First-principles data

Compound & Space group & System & Method & Remark & Result & lab value \\
\hline
orthorhombic Pb$_{2}$BiTaO$_{6}$ & No. 25 & - & r²SCAN & doubtful & hole effective mass (harmonic mean over directions) 1.469 m_0 & - \\
monoclinic HfZrO$_{4}$ & No. 11 & - & PBEsol & doubtful & hole effective mass (harmonic mean over directions) 1.413 m_0 & - \\
trigonal PbSi$_{5}$C$_{6}$ & No. 157 & - & GFN1-xTB (tight binding) & - & hole effective mass (harmonic mean over directions) 1.016 m_0; Voigt–Reuss–Hill shear modulus 117.1 GPa; Young's modulus (Voigt–Reuss–Hill average) 290.3 GPa; elastic tensor component C$_{11}$ 358.2 GPa; elastic tensor component C$_{12}$ 116.5 GPa & - \\
GaPO4 & I-4 & +1.2% uniaxial strain along [110] & LDA & doubtful & hole effective mass (harmonic mean over directions) 3.759 m_0 & - \\
tetragonal MgTa$_{2}$O$_{6}$ & No. 136 & - & PBE & - & hole effective mass (harmonic mean over directions) 1.856 m_0 & - \\
kutnahorite (CaMnC$_{2}$O$_{6}$) & - & - & r²SCAN & doubtful & hole effective mass (harmonic mean over directions) 3.928 m_0 & - \\
tetragonal CsScCl$_{4}$ & No. 137 & -2% biaxial strain parallel to (001) & PBEsol & - & hole effective mass (harmonic mean over directions) 1.907 m_0 & - \\
orthorhombic SrZrO$_{3}$ & No. 62 & -3% axial strain along [010] at fixed cross-section & LDA & doubtful & hole effective mass (harmonic mean over directions) 3.164 m_0 & - \\
orthorhombic TlCu$_{2}$TaS$_{4}$ & No. 40 & +1.2% biaxial strain parallel to (001) & PBEsol & doubtful & hole effective mass (harmonic mean over directions) 1.108 m_0 & - \\
orthorhombic Pb$_{2}$GaVO$_{6}$ & No. 25 & - & PBEsol & - & hole effective mass (harmonic mean over directions) 0.555 m_0 & - \\
orthorhombic HfZr$_{2}$O$_{6}$ & No. 71 & - & revPBE & doubtful & hole effective mass (harmonic mean over directions) 0.713 m_0 & - \\
Ga4PAs3 & Amm2 & +1.5% biaxial strain in the (001) plane & r2SCAN+rVV10 & - & hole effective mass (harmonic mean over directions) 0.141 m_0; strain energy 3.915 meV/atom; half-trace of the in-plane stress tensor (compression negative) 1.876 GPa & - \\
K5AgS3 & P-62m & +1.5% biaxial strain in the (0001) plane & PBE+D4 & doubtful & hole effective mass (harmonic mean over directions) 4.692 m_0 & - \\
trigonal GeBiSb$_{3}$Te$_{7}$ & No. 156 & -0.75% biaxial strain parallel to (0001) & rev-vdW-DF2 & doubtful: the gap is so narrow that the bands may be inverted & hole effective mass (harmonic mean over directions) 0.043 m_0 & - \\
trigonal SnSi$_{4}$C$_{5}$ & No. 156 & - & PBE & - & hole effective mass (harmonic mean over directions) 0.604 m_0; Voigt–Reuss–Hill shear modulus 150.0 GPa; Young's modulus (Voigt–Reuss–Hill average) 355.4 GPa; elastic tensor component C$_{11}$ 407.1 GPa; elastic tensor component C$_{12}$ 91.44 GPa & - \\
K2CuSb & Cmcm & -2% biaxial strain in the (001) plane & TASK & - & hole effective mass (harmonic mean over directions) 1.823 m_0 & - \\
monoclinic WMo$_{4}$S$_{10}$ & No. 8 & - & GLLB-SC & - & hole effective mass (harmonic mean over directions) 0.691 m_0 & - \\
hafnon (HfSiO$_{4}$) & - & +3.6% axial strain along [100] at fixed cross-section & optB88-vdW & - & hole effective mass (harmonic mean over directions) 2.304 m_0 & - \\
orthorhombic Mo$_{3}$WSe$_{8}$ & No. 44 & +3.6% biaxial strain parallel to (010) & PBE+D3(BJ) & - & hole effective mass (harmonic mean over directions) 0.732 m_0; strain energy 32.72 meV/atom; half-trace of the in-plane stress tensor (compression negative) 7.077 GPa & - \\
LiZnPO4 & I-4 & - & PBE & - & hole effective mass (harmonic mean over directions) 2.829 m_0 & - \\
cuprite (Cu$_{2}$O) & - & - & r²SCAN & - & hole effective mass (harmonic mean over directions) 0.430 m_0 & hole mass = 0.7 m_e \\
thiogallate-type CdAl$_{2}$S$_{4}$ & - & - & TASK & doubtful & hole effective mass (harmonic mean over directions) 1.990 m_0 & - \\
Na3V6N11 & P4bm & -2% uniaxial strain along [100] & r2SCAN+D3(BJ) & - & hole effective mass (harmonic mean over directions) 1.633 m_0; strain energy 1.182 meV/atom; uniaxial stress σ (positive in tension) -1.382 GPa & - \\
LaRbS2 & R-3m, No. 166 & -0.8% [0001] uniaxial strain & PBEsol & - & hole effective mass (harmonic mean over directions) 0.742 m_0; strain energy 0.328 meV/atom; uniaxial stress σ (positive in tension) -0.400 GPa & - \\
Bi$_{2}$S$_{3}$ & - & two-dimensional crystal, isotropic in-plane strain of -2% & LDA & - & hole effective mass (harmonic mean over directions) 0.415 m_0; strain energy 7.601 meV/atom; average in-plane stress (tensile positive) -2.118 N/m & - \\
monoclinic In$_{3}$AlP$_{4}$ & No. 8 & - & r2SCAN+D3(BJ) & - & hole effective mass (harmonic mean over directions) 0.248 m_0 & - \\
monoclinic YSc$_{4}$In$_{2}$N$_{7}$ & No. 8 & - & LDA & doubtful & hole effective mass (harmonic mean over directions) 0.464 m_0 & - \\
orthorhombic RbO & No. 71 & - & PBE & - & hole effective mass (harmonic mean over directions) 3.010 m_0 & - \\
hexagonal diamond Si & P63/mmc & +2.4% uniaxial strain along [0001] & PBEsol & - & hole effective mass (harmonic mean over directions) 0.260 m_0; strain energy 6.941 meV/atom; uniaxial stress σ (positive in tension) 4.602 GPa & unstrained Si (phase not stated): hole mass = 0.16 m_e (smallest effective mass) \\
trigonal B$_{3}$NP$_{2}$ & No. 156 & - & PBEsol & - & hole effective mass (harmonic mean over directions) 0.308 m_0; Voigt–Reuss–Hill shear modulus 153.9 GPa; Young's modulus (Voigt–Reuss–Hill average) 366.8 GPa; elastic tensor component C$_{11}$ 376.6 GPa; elastic tensor component C$_{12}$ 121.5 GPa & - \\
Ba2AlTaO6 & P4/mmm & - & PBE & doubtful & hole effective mass (harmonic mean over directions) 1.512 m_0 & - \\
Rb4PtNiH4 & P4/mmm & - & PBE & doubtful: the gap is so narrow that the bands may be inverted & hole effective mass (harmonic mean over directions) 3.400 m_0 & - \\